With r2SCAN+rVV10, we obtain for wurtzite-structure GaN with 25% of its cation sites occupied by B (σ = 0, Ga36B12N48 SQS (one configuration), lowest path found for P reversal of 48 f.u., no constraint on the path) a volume per cation site (at the transition state) of 20.41 Å³, a c/a ratio (at the transition state) of 1.693 and a calculated band gap (at the transition state) of 2.87 eV.
With harmonic transition-state theory on r2SCAN+rVV10//rev-vdW-DF2, we obtain for formation of cyclo[CH2CH2CH2CH2CH2CH]* and H* from cyclo[CH2CH2CH2CH2CH2CH2]* on the Ru(0001) facet (remark: the same calculation in rev-vdW-DF2 missed its lab check on barriers) a log10 of the forward rate constant in s⁻¹ (200 °C) of 6.9, a log10 of the forward rate constant in s⁻¹ (300 °C) of 7.9, a log10 of the forward rate constant in s⁻¹ (400 °C) of 8.6, a log10 of the backward rate constant in s⁻¹ (300 °C, per site at unit coverages) of 5.5 and a log10 of the reaction probability per collision from the gas (300 °C) of -0.1.
Calculations on the gas-phase reaction Al(C2H5)2I → AlH(C2H5)I + C2H4 with ωB97M(2)//PBE0-D3(BJ) (remark: the same calculation in ωB97M-V missed its lab check) yield a reaction enthalpy at 298 K of 126.3 kJ/mol.
With TASK on r2SCAN+rVV10 geometries, we obtain for Ta-substituted 2H-WSe2 (P63/mmc, 4.17% of W replaced, N_Ta = 6.7×10²⁰ cm⁻³) (layered bulk, neutral dopants in a periodic supercell, undoped r2SCAN+rVV10 lattice parameters, without SOC) (remark: the same calculation in HSE06 missed its lab check) a calculated change in the band gap (undoped host with as many holes in jellium) of 0.004 eV.
Calculations on the initial uptake of tetrakis(dimethylamido)molybdenum with no inhibitor on Cu2O(100) representing native copper oxide (bridging OH density 5.6 nm⁻²) versus a-SiO2 (OH density 4.1 nm⁻²) (gas-phase precursor at a pressure of 10 Pa) with transition-state theory on HSE06-D3(BJ)//r2SCAN+rVV10 (no better than guessing on published processes) (remark: r2SCAN+rVV10 missed its lab check on sticking probabilities; first steps on ideal surfaces, not a film's selectivity; one patch of a glass that a learned potential made; the slab has a lower form; this approach missed its lab check on selectivity; uptake on SiO2 may be too high) yield a log10 of the uptake rate on oxidised Cu over that on SiO2 (150 °C) of -0.2, a log10 of the uptake rate on oxidised Cu over that on SiO2 (250 °C) of -1.3 and a log10 of the uptake rate on oxidised Cu over that on SiO2 (350 °C) of -2.3.
With LAK on r2SCAN geometries, we obtain for an O atom (bonded to 3 In and 1 Zn at 2.00 to 2.26 Å) in amorphous 5:1:6 indium-gallium-zinc oxide (no defects, quench #4) (remark: such values missed their lab check; a learned potential made the glass) a quadrupole coupling C_Q of ¹⁷O of -1.46 MHz.
With transition-state theory on ωB97M-V//r2SCAN+rVV10, we obtain for the reaction O-H* + Ru(chd)(CO)3 → O-Ru(CO)3(chd·H)* (Ru(chd)(CO)3 = tricarbonyl(1,3-cyclohexadiene)ruthenium) on amorphous Ta2O5 surface with an OH density of 4.7 nm⁻² (A = 1.27 nm², P = 10 Pa) (remark: r2SCAN+rVV10 missed its lab check on sticking probabilities; one patch of a glass that a learned potential made; other bonds change too; the product can fall back, so it assumes a further step that takes 1 s; the slab has a lower form; with estimated vibrations) a log10 of the net rate per site in s⁻¹, ignoring competing reactions (150 °C) of -7.4, a log10 of the net rate per site in s⁻¹, ignoring competing reactions (250 °C) of -9.0, a log10 of the net rate per site in s⁻¹, ignoring competing reactions (350 °C) of -10.1 and a log10 of the net rate per site in s⁻¹, ignoring competing reactions (450 °C) of -10.9.
Calculations on the initial uptake of tetrakis(dimethylamido)hafnium after the inhibitor bis(dimethylamino)dimethylsilane (100 Pa; a layer with a one-molecule gap in each cell wherever it stays) on bare TiN(100) vs. amorphous HfO2 (6.7 OH nm⁻²) (gas-phase precursor at a pressure of 10 Pa) with transition-state theory on rev-vdW-DF2//r2SCAN+rVV10 (no better than guessing on published processes) (remark: this method missed its lab check on sticking probabilities; first steps on ideal surfaces, not a film's selectivity; one patch of a glass that a learned potential made; this approach missed its lab check on selectivity; uptake on HfO2 may be too high; uptake on TiN(100) may be too high) yield a log10 of the uptake rate on TiN(100) over that on HfO2 (150 °C) of 0.0, a log10 of the uptake rate on TiN(100) over that on HfO2 (250 °C) of 0.0 and a log10 of the uptake rate on TiN(100) over that on HfO2 (350 °C) of 0.2.
With r2SCAN+rVV10, we obtain for polar orthorhombic (Pca21) Hf0.5Zr0.5O2 with Sc on 6.25% of the cation sites and compensating vacancies on 1.56% of the O sites ((111) film at +3% biaxial strain, one quasi-random Hf15Zr15Sc2O63 cell) an effective coordination number of Sc of 5.8, a mean bond length of Sc of 2.138 Å, an effective coordination number of Hf of 6.5, a mean bond length of Hf of 2.140 Å, an effective coordination number of Zr of 6.4 and a mean bond length of Zr of 2.148 Å.
With r2SCAN+rVV10//rev-vdW-DF2, we obtain for an additional CO on Rh(111) already covered with 9.9 CO/nm² (supercell area of 1.01 nm²) (remark: the same calculation in rev-vdW-DF2 missed its lab check on clean surfaces; the slab's lower magnetic state isn't used) an adsorption energy (negative if bound) of -1.77 eV and a change in adsorption energy from the clean surface (positive if weaker) of 0.53 eV.
Calculations on a lithium-for-silicon substitution (LiSi) in sinoite (disilicon dinitride oxide) (each chemical potential set to the energy per atom of the pure element) with HSE06 (remark: not checked against measurements) yield a formation energy with Fermi level in mid gap of 5.80 eV, a most stable charge with Fermi level in mid gap of -3 e, a formation energy with Fermi level at valence band top (charge +3) of 5.67 eV, a formation energy with Fermi level at valence band top (charge +1) of 7.17 eV, a formation energy with Fermi level at valence band top (charge -1) of 10.51 eV and a formation energy with Fermi level at valence band top (charge -2) of 12.80 eV.
Calculations on LaOsGe3 (space group I4mm) (crystal structure from r2SCAN) with PBEsol + Boltzmann transport with a constant mean free path (remark: the same calculation in r2SCAN missed its lab check) yield an ordinary weak-field Hall coefficient at 295 K (negative if electron-like) (field along a) of 0.124 ×10⁻¹⁰ m³/C, an ordinary weak-field Hall coefficient at 295 K (negative if electron-like) (field along c) of 1.66 ×10⁻¹⁰ m³/C and an ordinary weak-field Hall coefficient at 295 K (negative if electron-like) (averaged over directions) of 0.635 ×10⁻¹⁰ m³/C.
Calculations on (cyclopentadienyl)tris(dimethylamido)hafnium adsorbed on a full inhibitor layer of 2,2,6,6-tetramethyl-3,5-heptanedione (enol) (bound by Hthd → C11H19O2* + ½ H2; 1.3 per nm²) on clean (111) facet of Cu (surface cell area 1.48 nm²) with r2SCAN+rVV10 (remark: not checked against measurements; the inhibitors move aside, over an unknown barrier) yield a molecular adsorption energy (negative if bound) of -0.97 eV.
Calculations on the gas-phase dissociative electron attachment e⁻ + SiH2Ph → SiH2 + Ph⁻ with CCSD(T)//ωB97X-D3(BJ) (remark: not checked against measurements) yield a thermochemical threshold energy at 0 K of 2.13 eV.
With r2SCAN, we obtain for an O atom (bonded to 2 Ga and 1 Zn at 1.82 to 2.01 Å) in amorphous 1:4:1 indium-gallium-zinc oxide (no defects, quench #2) (remark: such values missed their lab check; a learned potential made the glass) a quadrupole coupling C_Q of ¹⁷O of 4.93 MHz and a field-gradient asymmetry η of 0.37.
Calculations on the loss of one H atom from adsorbed NH3 to the Mo(321) surface, leaving NH2* and H*, at a carbon precoverage of 9.0 atoms per nm² (supercell area of 1.11 nm²) with rev-vdW-DF2 (remark: not checked against measurements; the surface itself rearranges; the layer rearranges into a higher form than its reference, and a lower one may exist; the search may have missed a lower arrangement of the layer; may include a further rebuilding of the surface) yield a reaction energy (each species adsorbed separately) of -0.62 eV.
With B2GP-PLYP-D3(BJ)//ωB97X-D3(BJ), we obtain for the gas-phase dissociation MoCl3(OEt) → MoCl3 + OEt (remark: not checked against measurements; a structure keeps a stray imaginary mode) a bond dissociation energy at 0 K of 3.48 eV.
Calculations on the first transition state in the aqueous cleavage of the Si-O bond of Si(OH)2F-OSi(OH)3 (a cluster model of SiO2) by water (helped by H2PO4⁻) (3 further explicit waters, etchant at 1 mol/L, associative path; at this point: Si-O forms) with ωB97M-V/SMD//B3LYP-D4 yield a Si-O Wiberg bond order (bond to the leaving group) of 0.70, an intrinsic atomic orbital charge on the central Si of 1.96 e, an intrinsic atomic orbital charge on the leaving O of -1.02 e and a Si-O Wiberg bond order (forming bond) of 0.24.
Calculations on the nitrogen-gold pair (NSi–AuSi) in c-elemental silicon (charge +1, spin 1/2, about C1 symmetry, nucleus: Si with 4 Si at 2.32 to 2.36 Å, 6.09 Å from the atom with the most spin) with HSE06 yield a net spin on the atom (in its Voronoi cell) of 0.041 electrons, a net s spin on the atom (in its PAW sphere) of 0.001 electrons, a net p spin on the atom (in its PAW sphere) of 0.013 electrons and a net d spin on the atom (in its PAW sphere) of 0.003 electrons.
Calculations on the removal of one surface atom as H2O(g) on initially bare C-type (bixbyite) Y2O3(111) after HCl adsorption to a surface coverage of 4.6 per square nanometer (1.94 nm² supercell) with RPBE//r2SCAN+rVV10 (remark: not checked against measurements; a rebuilt layer, which a real surface needn't reach; an upper bound) yield a removal energy (at the easiest site found, with any ligands taken from the surface) of 0.80 eV.
With r2SCAN ΔSCF on r2SCAN+rVV10 geometries, we obtain for a C atom (in C13H17Hf; bonded to 3 H and C; one of 2 alike) of the adsorbed product of the step O-H* + Hf(MeCp)2Me(OMe) → O-Hf(MeCp)2Me* + MeOH on hydroxylated monoclinic HfO2(-111) surface (2.3 terminal OH/nm², 2.3 bridging OH/nm²) (adsorbed at an areal density of 0.76/nm²) (remark: not checked against measurements; the product may have lower forms) a core-level C 1s binding-energy shift (relative to C bonded to 3 H and C in gaseous Hf(MeCp)2Me(OMe)) of -0.67 eV, an initial-state part of the C 1s shift (relative to C bonded to 3 H and C in gaseous Hf(MeCp)2Me(OMe)) of 0.55 eV and a final-state (screening) part of the C 1s shift (relative to C bonded to 3 H and C in gaseous Hf(MeCp)2Me(OMe)) of -1.22 eV.
Calculations on C on O's site next to interstitial H in monoclinic ZrO2 (space group P21/c) (charge 0, spin 1/2, on the O site with 3 Zr at a mean 2.09 Å, about C1 symmetry, nucleus: O with 4 Zr at 2.17 to 2.31 Å, 2.91 Å from the atom with the most spin) with HSE06 (remark: this charge is never the stable one; the sign means little, as η is near 1) yield a quadrupole coupling eQVzz/h of ¹⁷O of -0.79 MHz and a field-gradient asymmetry η of 0.92.
Calculations on an O atom (bonded to 2 In and 2 Ga at 1.89 to 2.34 Å) in amorphous InGaZnO4 with a low mass density of 4.75 g cm⁻³ (no defects, quench #6) with r2SCAN with semicore states (remark: such values missed their lab check; a learned potential made the glass) yield a quadrupole coupling C_Q of ¹⁷O of 1.74 MHz.
With LAK ΔSCF on r2SCAN geometries, we obtain for an O atom (neighbours Ga at 1.84 Å (which has 4 O), Zn at 2.00 Å (4 O), Zn at 2.03 Å (4 O), Zn at 2.04 Å (5 O)) in amorphous 1:3:6 indium-gallium-zinc oxide (no defects, quench #1) (remark: not checked against measurements; a learned potential made the glass) a core-level O 1s binding-energy shift (relative to its element's mean in the defect-free film) of 0.08 eV.